Calculations on a slab model of the (100) surface of hafnium tungsten titanium oxide (HfWTi$_{2}$O$_{8}$) (~10 Å thick ({100} of the parent tetragonal lattice)) with GGA-PBEsol yield a density of states N(E) averaged over approximately E$_{F}$ ± 0.2 eV of 0.343 states/eV per atom, a spin polarization around the Fermi energy of 21.50 % and a largest local magnetic moment (spin contribution) of 0.654 Bohr magnetons. Calculations on a tetragonal intermetallic MgScZr(100) slab [P4/nmm] (t$_{film}$ = 8.0 Å) with HSE yield a density of states N(E) averaged over approximately E$_{F}$ ± 0.2 eV of 0.916 states/eV per atom. Calculations on trigonal intermetallic PdNi$_{5}$ [P$\bar{3}$m1] with HSE yield a density of states N(E) averaged over approximately E$_{F}$ ± 0.2 eV of 0.319 states/eV per atom, a spin polarization around the Fermi energy of -27.45 % and a largest local magnetic moment (spin contribution) of 1.105 Bohr magnetons. With GGA-PBEsol, we obtain for monoclinic intermetallic TiTa$_{2}$Nb$_{6}$ [C2/m] a density of states N(E) averaged over approximately E$_{F}$ ± 0.2 eV of 1.435 states/eV per atom, a G$_{VRH}$ of 42.10 GPa, a Young's modulus (Voigt–Reuss–Hill average) of 117.1 GPa, a Poisson's ratio (Voigt–Reuss–Hill average) of 0.391, a longitudinal sound velocity v$_{l}$ (polycrystalline) of 4.788 km s⁻¹ and a polycrystalline transverse sound velocity of 2.027 km s⁻¹. With GGA-PBEsol, we obtain for tetragonal intermetallic YAu$_{2}$Ga$_{2}$ [P4/nmm] a density of states N(E) averaged over approximately E$_{F}$ ± 0.2 eV of 0.481 states/eV per atom. With LDA, we obtain for rhombohedral niobium nitride (Nb$_{3}$N$_{2}$) [R$\bar{3}$c] a density of states N(E) averaged over approximately E$_{F}$ ± 0.2 eV of 0.523 states/eV per atom. With GGA-PBEsol, we obtain for trigonal intermetallic CoAu$_{2}$AgIn [P3m1] a density of states N(E) averaged over approximately E$_{F}$ ± 0.2 eV of 0.872 states/eV per atom, a spin polarization around the Fermi energy of -51.78 %, a G$_{VRH}$ of 23.26 GPa, a Young's modulus (Voigt–Reuss–Hill average) of 65.55 GPa, an elastic stiffness c11 of 158.4 GPa and an elastic stiffness c12 of 125.4 GPa. Calculations on an orthorhombic intermetallic La$_{3}$IrAu(110) slab [Cmcm] (t$_{film}$ = 11.9 Å) with GGA-PBEsol yield a density of states N(E) averaged over approximately E$_{F}$ ± 0.2 eV of 1.008 states/eV per atom. Calculations on an orthorhombic intermetallic Hf$_{2}$Zr$_{3}$Rh$_{3}$(100) slab [Immm] (t$_{film}$ = 8.5 Å) with MGGAC yield a density of states N(E) averaged over approximately E$_{F}$ ± 0.2 eV of 0.716 states/eV per atom. With GGA-PBEsol, we obtain for a (010) slab of orthorhombic hafnium zirconium vanadium nitride (HfZrVN$_{3}$) [Imm2] (t$_{film}$ = 6.7 Å) a density of states N(E) averaged over approximately E$_{F}$ ± 0.2 eV of 0.507 states/eV per atom, a spin polarization around the Fermi energy of -4.69 % and a largest local magnetic moment (spin contribution) of 0.165 Bohr magnetons. With r²SCAN, we obtain for an orthorhombic intermetallic Hf$_{2}$ZrIn$_{3}$(010) slab [Cmmm] (t$_{film}$ = 13.1 Å) a density of states N(E) averaged over approximately E$_{F}$ ± 0.2 eV of 0.638 states/eV per atom. Calculations on a (100) slab of tetragonal scandium titanium antimonide (Sc$_{4}$TiSb$_{5}$) [I4/mmm] (t$_{film}$ = 8.1 Å) with r2SCAN+D3(BJ)-ATM+SOC yield a density of states N(E) averaged over approximately E$_{F}$ ± 0.2 eV of 0.476 states/eV per atom. With MS0, we obtain for a (010) slab of monoclinic iron gold antimonide (FeAuSb$_{4}$) [P2$_{1}$/c] (t$_{film}$ = 12.8 Å) a density of states N(E) averaged over approximately E$_{F}$ ± 0.2 eV of 0.343 states/eV per atom, a spin polarization around the Fermi energy of 19.92 % and a largest local magnetic moment (spin contribution) of 1.585 Bohr magnetons. Calculations on a slab model of the (110) surface of intermetallic Ca$_{3}$Pd$_{2}$Au (slab thickness of about 7 Å) with r²SCAN yield a density of states N(E) averaged over approximately E$_{F}$ ± 0.2 eV of 0.293 states/eV per atom. With r²SCAN, we obtain for tetragonal intermetallic TiCo$_{3}$ [I4/mmm] (remark: doubtful) a density of states N(E) averaged over approximately E$_{F}$ ± 0.2 eV of 0.798 states/eV per atom, a ⟨v$_{F}$⟩ of 3.225 10⁵ m/s, a spin polarization around the Fermi energy of -62.93 % and a largest local magnetic moment (spin contribution) of 1.532 Bohr magnetons. With optB88-vdW, we obtain for an orthorhombic intermetallic PdAu(100) slab [Pmma] (t$_{film}$ = 7.0 Å) a density of states N(E) averaged over approximately E$_{F}$ ± 0.2 eV of 0.961 states/eV per atom.